Computed values

At the PBEsol level, a neutral oxygen vacancy (4-fold site) in calcium titanate (Imma) (40-atom cell) (remark: doubtful: the moment doesn't fit the electron count, so bands are partly filled on this k-mesh) shows a net spin moment of the cell of 1.288 μB and a largest spin moment on one atom of 0.143 μB. According to SCAN, a neutral tin vacancy in MgIn2SnO6 (magnesium indium tin oxide) (R3) (40-atom cell) has a net spin moment of the cell of 4 μB and a largest spin moment on one atom of 0.623 μB. At the vdW-DF2 level, substitutional magnesium on the gallium site in IGZO (R3m) (1 in 4) shows a net spin moment of the cell of 0.992 μB and a largest spin moment on one atom of 0.143 μB. At the HSE06 level, a neutral aluminum vacancy (site 4 of 6) in CoAl11 intermetallic (P-3m1) (48-atom cell) (remark: doubtful) shows a net spin moment of the cell of 4.56 μB. At the r2SCAN+D3(BJ) level, a neutral Al vacancy (site 2 of 2) in Ba2RuAlO6 (R-3m) (40-atom cell) (remark: not the ground state) shows a net spin moment of the cell of 9 μB and a largest spin moment on one atom of 1.642 μB. At the PBEsol level, a neutral hafnium vacancy (site 2 of 2) in BaSr2Hf3O9 (barium strontium hafnium oxide) (P4/mmm) (30-atom cell) shows a net spin moment of the cell of 4 μB and a largest spin moment on one atom of 0.489 μB. According to revTPSS, Te substituting for Cl in NaCl (Immm) (under +0.75% of biaxial strain in the (110) plane, 1 in 16) has a net spin moment of the cell of 1 μB and a largest spin moment on one atom of 0.437 μB. According to PBEsol, substitutional cadmium on the silver site in AgO2Rb5Te (P4/mmm) (1 in 4) has a net spin moment of the cell of 0.926 μB and a largest spin moment on one atom of 0.049 μB. At the PBEsol level, Ca substituting for Ga (site 2 of 2) in SrGa4O7 (C2/c) (1 in 8) shows a net spin moment of the cell of 1 μB and a largest spin moment on one atom of 0.299 μB. According to LDA, the neutral germanium self-interstitial in ordered Ge0.875Si0.125 (Pm) (64-atom cell) (remark: doubtful) has a net spin moment of the cell of 0.002 μB and a largest spin moment on one atom of 0.000 μB. According to LDA, substitutional phosphorus on the carbon site in CLaO (C2/m) (1 in 8) (remark: doubtful: the moment doesn't fit the electron count, so bands are partly filled on this k-mesh) has a net spin moment of the cell of 0.848 μB and a largest spin moment on one atom of 0.326 μB. At the r²SCAN level, substitutional sulfur on the fluorine site (6-fold site) in CsNa2F3 (cesium sodium fluoride) (Immm) (1 in 15) (remark: doubtful: it relaxed to a cell whose proportions differ from the given one's by over 8%) shows a net spin moment of the cell of 1 μB and a largest spin moment on one atom of 0.736 μB. At the PBEsol level, substitutional magnesium on the vanadium site in NbVO5 (niobium vanadium oxide) (Pnma) (1 in 4) shows a net spin moment of the cell of 3 μB and a largest spin moment on one atom of 0.696 μB. At the PBEsol level, Fe substituting for Ga (site 3 of 4) in Ga4Al3P2As5 (R3m) (1 in 12) (remark: doubtful: it relaxed to a cell whose proportions differ from the given one's by over 8%) shows a net spin moment of the cell of 3.998 μB and a largest spin moment on one atom of 2.943 μB. At the r²SCAN level, substitutional scandium on the hafnium site in Hf2MnCo3 intermetallic (P63/mmc) (1 in 12) (remark: not the ground state; doubtful) shows a net spin moment of the cell of 30.71 μB. According to LDA, substitutional sulfur on the nitrogen site in CdCsN3O6 (R3) (8.33% S) has a net spin moment of the cell of 1 μB and a largest spin moment on one atom of 0.438 μB. At the optB88-vdW level, substitutional silver on the strontium site (4-fold site) in strontium hafnate (Cmcm) (1 in 8) shows a net spin moment of the cell of 1 μB and a largest spin moment on one atom of 0.329 μB. At the LDA+U level, substitutional antimony on the copper site in copper metasilicate (Pmma) (1 in 8) (remark: not the ground state) shows a net spin moment of the cell of 6 μB and a largest spin moment on one atom of 0.676 μB. According to PBEsol, Hg substituting for Al in CrAlF6 (R-3) (1 in 4) has a net spin moment of the cell of 11 μB and a largest spin moment on one atom of 2.479 μB. At the r²SCAN level, substitutional nitrogen on the oxygen site (site 1 of 2) in Ge2O8ScTa (I-4m2) (1 in 32) shows a net spin moment of the cell of 1 μB and a largest spin moment on one atom of 0.641 μB. At the r2SCAN+D3(BJ) level, a neutral vanadium vacancy in tavorite FO4PV (28-atom cell) shows a net spin moment of the cell of 1 μB and a largest spin moment on one atom of 0.271 μB. At the PBEsol level, a neutral Li-on-Y antisite in LiYF4 (I41/a) (24-atom cell) shows a net spin moment of the cell of 2 μB and a largest spin moment on one atom of 0.326 μB. According to BEEF-vdW, substitutional aluminum on the nickel site in L12 FeNi3 (1 in 24) (remark: doubtful) has a net spin moment of the cell of 36.58 μB. At the r²SCAN level, a neutral In vacancy in InAsO4 (Cmcm) (36-atom cell) (remark: doubtful) shows a net spin moment of the cell of 1 μB.